compound & symmetry & case & theory & result \\
\hline
BiLa2NaSSe & P-3m1 & - & rev-vdW-DF2 & density 5.78 g/cm³; energy above competing phases 33 meV/atom \\
Na2PbCd3O6 & P3112 & temperature: 300 & Boltzmann equation in PET-MAD, on a structure that the potential relaxed and DFT didn't & share of the lattice thermal conductivity that is tunnelling between modes at 300 K by the Boltzmann equation in a learned potential 25.17 %; share of the heat-carrying phonons' scattering that is by four-phonon collisions at 300 K by the Boltzmann equation in a learned potential 11.6 %; free path beyond which half of the heat is carried at 300 K by the Boltzmann equation in a learned potential 25.8 nm; lattice thermal conductivity along a at 300 K by the Boltzmann equation in a learned potential 2.67 W/(m K); lattice thermal conductivity along b at 300 K by the Boltzmann equation in a learned potential 2.67 W/(m K); lattice thermal conductivity along c at 300 K by the Boltzmann equation in a learned potential 1.66 W/(m K) \\
Sc19Zr8N26 & Fm-3m & - & DFT-r2SCAN & least plasma energy over polarisations 4.37 eV; ratio of the second-greatest to the greatest of the three principal plasma energies 1; share of sunlight that a flat surface absorbs 46 %; transmittance of daylight through a film 200 nm thick 6 %; plasmonic quality −ε1/ε2 at 555 nm 0.00; reflectance at 555 nm 10 % \\
Al2CuRh & Fm-3m & - & DFT-r2SCAN & net magnetic moment 0.00 μB per atom \\
Te3Th2(101) surface & Pnma & - & r2SCAN+rVV10 & surface energy 0.63 J/m² \\
Rh2WO6 & Pbcn & - & r2SCAN+U & lattice thermal conductivity along a at 300 K by the Boltzmann equation in r2SCAN+U 23.69 W/(m K); lattice thermal conductivity along b at 300 K by the Boltzmann equation in r2SCAN+U 14.83 W/(m K); lattice thermal conductivity along c at 300 K by the Boltzmann equation in r2SCAN+U 19.87 W/(m K); lattice thermal conductivity in its best direction at 300 K by the Boltzmann equation in r2SCAN+U 23.69 W/(m K); free path beyond which half of the heat is carried at 300 K by the Boltzmann equation in r2SCAN+U 123.6 nm; mean lattice thermal conductivity with one isotope of each element at 300 K by the Boltzmann equation in r2SCAN+U 19.68 W/(m K) \\
Be2HP & R-3m & - & DFT-r2SCAN & net magnetic moment 0.00 μB per atom \\
CuSe4Tl & Pna21 & - & r2SCAN+rVV10 & density 6.36 g/cm³; cohesive energy 3.05 eV/atom \\